Computed values

- zinc-blende Ge₀.₅Si₀.₅ (space group No. 216), W substituting for Ge (W_Ge), ordered model, neutral, 2 unpaired electrons: r2SCAN + T-matrix and Boltzmann transport (remark: this method missed its lab check; leaves out scattering by the defect's spin or reorientation; the real, disordered material conducts heat much less well) lattice thermal conductivity at 300 K (1e17 defects/cm³) 127 W/(m K), lattice thermal conductivity at 300 K (1e18 defects/cm³) 119 W/(m K), lattice thermal conductivity at 300 K (1e19 defects/cm³) 87.6 W/(m K), lattice thermal conductivity at 300 K (1e20 defects/cm³) 41.0 W/(m K), lattice thermal conductivity at 300 K (1e21 defects/cm³) 14.1 W/(m K)
- clean (110) surface of molybdenum, bis(ethylbenzene)molybdenum adsorbed on a full inhibitor layer of ethanol (bound by EtOH → C2H5O* + ½ H2; 5.9 per nm²), 1.54 nm² cell: r2SCAN+rVV10 shortest distance from the molecule's C to an inhibitor's H 2.66 Å, height of the precursor's Mo above the undisturbed layer's top heavy atom 4.2 Å, net Bader charge of the adsorbed molecule 0.01 e
- otherwise hydrogen-covered germanium (001)-(2×1) surface, reaction GeH4(g) → GeH3* + H* (dissociative adsorption; GeH3 goes to the Ge atom and H to the Sn atom) at the two atoms of one dimer (bare Ge and bare Sn), 2.56 nm² cell: rev-vdW-DF2//r2SCAN+rVV10 (remark: not checked against measurements) adsorption energy before reaction (negative if bound) -0.31 eV, reaction energy (from the separated reactants to the product, at the best site found) -1.18 eV
- an extra La atom in amorphous SiOₓ with x = 1.5, Fermi level at mid-gap: HSE06 on r2SCAN geometries (remark: not checked against measurements; the glass is a bond-switching model) most stable charge state 1 e
- reaction [V(H₂O)₆]³⁺ + F⁻ ⇌ [VF(H₂O)₅]²⁺ + H₂O in aqueous solution: PBE0-D3(BJ)/SMD//B3LYP-D4 with no outer waters (remark: the same calculation in ωB97M-V/SMD missed its lab check; the method's mean absolute error on like measurements is 8.8 log units) log10 of the binding constant at 25 °C 26.1
- periclase (MgO), C substituting for O (C_O), charge -1, spin 1/2, about D3d symmetry, nucleus: O with 6 Mg at 2.04 to 2.14 Å, 3.07 Å from the atom with the most spin, mean of 6 alike: hybrid DFT (HSE06) isotropic ¹⁷O hyperfine coupling a 2.91 MHz, axial ¹⁷O hyperfine coupling b (A∥ = a + 2b) 0.07 MHz, quadrupole coupling eQVzz/h of ¹⁷O 0.86 MHz, field-gradient asymmetry η 0.25, net spin on the atom (in its Voronoi cell) -0.002 electrons, net p spin on the atom (in its PAW sphere) -0.001 electrons
- Si(100)(2×1)-H (one H atop each dimer atom) with 3.4 Cl per nm² substituted for H, 1.18 nm² cell: rev-vdW-DF2//r2SCAN+rVV10 (remark: r2SCAN+rVV10 missed its lab check on level shifts) shift of the vacuum level from the unmodified surface (against the potential deep in the slab) 0.66 eV
- the aqueous cleavage of the Al-O bond of AlF2(H2O)-OAl(OH)2(H2O) (a cluster model of Al2O3) by water, 3 further explicit waters, in pure water, hydrolysis: PBE0-D3(BJ)/SMD//B3LYP-D4 (remark: this method missed its lab check; includes the metal's uptake of water; the metal may hold too few waters; forms with a further bridge, which can be much lower, were left out) Gibbs energy of the reactant complex relative to the separated reactants (25 °C) -34.5 kJ/mol, Gibbs energy of the transition state relative to the separated reactants (Al-O breaks, 25 °C) 12.8 kJ/mol, Gibbs energy of the product complex relative to the separated reactants (25 °C) -14.8 kJ/mol
- β-Si₃N₄, complex of the N vacancy and a Si-on-N antisite (V_N–Si_N), on the N site with 3 Si neighbours at a mean 1.73 Å and the N site with 3 Si neighbours at a mean 1.74 Å, net spin 1 μB at charge +3 and 0 μB at charge +2: hybrid DFT (HSE06) (remark: the pair isn't bound at some charges) mass-weighted displacement ΔQ between the charge states (+3/+2) 1.22 amu^½ Å, largest displacement of an atom between the charge states (+3/+2) 0.13 Å
- α-quartz SiO2 (space group P3221), C on O's site next to C on O's site, charge +1, spin 1/2, about C1 symmetry, nucleus: Si with 3 O at 1.59 to 1.60 Å and 1 C at 1.88 Å, 3.08 Å from the atom with the most spin: PBEsol on HSE06 geometries (remark: this charge is never the stable one; the isotropic part lacks core polarization) isotropic ²⁹Si hyperfine coupling a -86.8 MHz, axial ²⁹Si hyperfine coupling b (A∥ = a + 2b) -7.34 MHz
- gas-phase reaction [PbF2]2 → 2 PbF2: ωB97M-V//PBE0-D3(BJ) (remark: not checked against measurements) dissociation enthalpy at 298 K 176.4 kJ/mol, Gibbs energy of reaction at 298 K and 1 bar 127 kJ/mol, Gibbs energy of reaction at 500 K and 1 bar 91 kJ/mol, Gibbs energy of reaction at 700 K and 1 bar 57 kJ/mol
- native oxide of molybdenum, modeled as amorphous MoO₃ with 4.1 OH per nm², reaction O-H* + Ru(dmpd)2 → O-Ru(dmpd)* + Hdmpd (Ru(dmpd)2 = bis(2,4-dimethylpentadienyl)ruthenium), 1.46 nm² cell: r2SCAN+rVV10 (remark: not checked against measurements; one patch of a glass that a learned potential made) reaction energy (from the separated reactants to the separated products) -0.65 eV